Simulation summary

compound  space group  system  functional  result
TaWCN  P-6m2, hexagonal  (11-20)-oriented surface, d<sub>slab</sub> = 4.4 Å  HISS  density of states within about 0.2 eV of the Fermi level 0.545 states/eV per atom
V<sub>4</sub>Rh  C2/m, monoclinic  (010)-oriented surface, d<sub>slab</sub> = 6.2 Å  PBEsol  density of states within about 0.2 eV of the Fermi level 1.224 states/eV per atom
Ir<sub>3</sub>Cu<sub>2</sub>  R-3m, rhombohedral  (10-11)-oriented surface, d<sub>slab</sub> = 9.2 Å  HSE06  density of states within about 0.2 eV of the Fermi level 0.677 states/eV per atom
Mn<sub>2</sub>Ni<sub>4</sub>Zn<sub>3</sub>  C2/m, monoclinic  -  HISS  density of states within about 0.2 eV of the Fermi level 0.272 states/eV per atom; spin polarisation near the Fermi level -24.56 %; largest spin moment on one atom 4.097 μB
BaAu<sub>2</sub>GaGe  P4/nmm, tetragonal  (100)-oriented surface, d<sub>slab</sub> = 6.9 Å  PBEsol  density of states within about 0.2 eV of the Fermi level 0.654 states/eV per atom
Y<sub>2</sub>Hf<sub>2</sub>N<sub>3</sub>  C2/m, monoclinic  -  PBEsol  density of states within about 0.2 eV of the Fermi level 0.333 states/eV per atom; shear modulus (Hill average) 113.0 GPa; Young's modulus (Hill average) 276.6 GPa; Poisson's ratio (Hill average) 0.224; longitudinal speed of sound in a polycrystal 5.862 km/s; transverse speed of sound in a polycrystal 3.496 km/s
Pd8InAl2  C2/m  (100) surface, 19.3 Å film  r2SCAN+D3(BJ)  density of states within about 0.2 eV of the Fermi level 0.388 states/eV per atom
Sc4FeGa3  P4/mmm  -  HLE17  density of states within about 0.2 eV of the Fermi level 0.434 states/eV per atom